Computed values

With r²SCAN on r²SCAN+rVV10 geometries, we obtain for a surface O atom (bonded to Si, and to Mg of the adsorbate; 0.3 Å below the adsorbate-free surface's top heavy atom) beside the adsorbed product of the step O-Mg(C5H5)* + NH3 → O-Mg(NH2)* + CpH (earlier: MgCp2 binds at O-H and loses Cp as CpH) on α-cristobalite SiO2(101) with 4.9 single silanols per nm² (coverage 0.61 per nm²) (remark: the product may have lower forms) a net Bader charge of the oxygen atom in the ground state of -1.60 e and a final-state Bader charge of O, including the core-hole charge of -0.87 e.